Simulation summary

TaHfC2 [P2/m, monoclinic], keeping the TiTaC2 lattice by DFT-LDA -> electronic density of states near the Fermi level (within about 0.4 eV) 0.231 states/eV per atom
kieserite-type H2FeSO5, sheared by +2.25% between the [100] and [010] axes by GGA-PBEsol (remark: not the ground state; doubtful: the gap is so narrow that the bands may be crossed or inverted) -> calculated electronic band gap 0.07 eV
ThCo2 [P6/mmm] by r2SCAN meta-GGA -> atomic volume 17.6 Å3/atom
cubic SrF2 [Fm-3m], at 6 GPa by GW (G0W0@PBE) -> calculated Eg^dir 10.48 eV
PtHfSi2 [Pmc2_1, orthorhombic] by DFT-LDA (remark: doubtful: it relaxed to a cell whose proportions differ from the given one's by over 8%) -> atomic volume 15.7 Å3/atom
Pb4SnSe5 [R-3m] by GGA-PBE (remark: doubtful: the gap is so narrow that the bands may be inverted) -> directional harmonic mean hole mass ⟨1/mh*⟩⁻¹ 0.103 m0
Si2CO6 [C2, monoclinic], uniaxial [010] strain of -2.4% by DFT-LDA -> maximum first-shell bond length around silicon 1.637 angstrom, mean transverse strain ε_trans 0.621 %
Al3YB2N6 [P3m1, trigonal] by r2SCAN meta-GGA -> E_f -0.51 eV per atom